Calculated properties

compound; method; remark; reaction energy with each species adsorbed separately [eV]
surface reaction Rh(CH2CHCHCH2)_ads → Rh(CH2CHCCH2)_ads + H_ads on single-crystal Rh(111); rev-vdW-DF2; this method puts whole depositions too far uphill; -0.14
the reaction SiHCl3* → SiHCl2* + Cl* on Si-terminated C54-TiSi2(111); rev-vdW-DF2; "not checked against measurements; an adsorbed state has a lower form, perhaps behind a barrier; a pose with a barely broken bond is lower"; -0.53